Calculated properties

Q: What does DFT (PBEsol) give for orthorhombic KTlAu2I4 (space group I222) (remark: doubtful)?
A: The electron effective mass is 0.73 m0.

Q: What does MACE-MPA-0 (machine-learned potential) give for tetragonal MoCr7 (space group I4/mmm) (P = 6 GPa)?
A: The Hill shear modulus is 116.0 GPa, the E_Hill is 302.4 GPa, the elastic tensor component C11 is 404.4 GPa, the elastic tensor component C12 is 224.5 GPa, the elastic tensor component C13 is 140.7 GPa and the elastic tensor component C33 is 478.2 GPa.

Task: estimate the r2SCAN+rVV10 result for MnRuBr6 (space group C2/m) (-0.8% biaxial strain in the (010) plane).
Answer: cell volume per atom 26.9 Å^3/atom

Q: What does r2SCAN+SOC give for orthorhombic LaTaO4 (space group Pbca) (+2.4% (001) biaxial strain)?
A: The electron effective mass is 0.80 m0.

Task: estimate the HSE06@PBE result for orthorhombic GaB3N4 (space group Imm2) (P = 2 GPa).
Answer: computed bandgap energy 2.69 eV

Q: What does DFT-LDA give for tetragonal Ru3Co2 (space group I4/mmm) (+2.4% axial strain along [001] at fixed cross-section) (remark: doubtful)?
A: The total magnetic moment per atom is 0.39 μB/atom.

Q: What does hybrid DFT (HSE06) give for Cd3SbBr3 (space group Pm)?
A: The computed bandgap energy is 1.31 eV.

Q: What does HSE06+D3 give for triclinic C18H4F4N4Se4 (space group P-1) (cell parameters taken from C18H4F4N4S4)?
A: The average nearest-neighbour interatomic distance is 1.333 Å and the mean Se-site bond distance (CN = 2) is 1.883 Å.